DFT results

Calculations on ScTaO4 [P21/c] with HSE06 hybrid DFT yield an average distance from Ta to its 6 nearest neighbors of 1.985 Å.